Simulation summary

r2SCAN+rVV10 run on polar Pca2₁ phase of Hf0.5Zr0.5O2 with 3.12 cat.% Ca and compensating vacancies on 1.56% of O sites, clamped to the polar phase's (001) plane at -3% biaxial strain, in its own lowest orientation, one quasi-random Zr16Hf15CaO63 cell (remark: not checked against measurements) finished: smallest of the three pseudocubic lattice parameters = 4.894 angstrom, intermediate pseudocubic lattice parameter = 5.095 angstrom, longest pseudocubic lattice parameter = 5.314 angstrom
r²SCAN run on antipolar orthorhombic (Pbca) ZrO2 with Ca on 3.12% of the cation sites, compensating vacancies on 1.56% of the O sites and uncompensated vacancies on 1.56% of the O sites, stress-free, one quasi-random Zr31CaO62 cell (remark: not checked against measurements) finished: smallest of the three pseudocubic lattice parameters = 5.048 angstrom, intermediate pseudocubic lattice parameter = 5.112 angstrom, longest pseudocubic lattice parameter = 5.269 angstrom
r2SCAN+rVV10 run on polar Pca2₁ phase of ZrO2 with 6.25 cat.% Y and compensating vacancies on 1.56% of O sites, clamped to the polar phase's (111) plane at -2% biaxial strain, in its own lowest orientation, one quasi-random Zr30Y2O63 cell (remark: not checked against measurements) finished: smallest of the three pseudocubic lattice parameters = 5.053 angstrom, intermediate pseudocubic lattice parameter = 5.082 angstrom, longest pseudocubic lattice parameter = 5.231 angstrom
r2SCAN+rVV10 run on vacancy-compensated Ba-doped ZrO2 in the antipolar Pbca structure, 6.25% Ba on cation sites, 3.12% V_O on O sites, stress-free, one quasi-random Zr30Ba2O62 cell (remark: not checked against measurements) finished: smallest of the three pseudocubic lattice parameters = 5.029 angstrom, intermediate pseudocubic lattice parameter = 5.150 angstrom, longest pseudocubic lattice parameter = 5.305 angstrom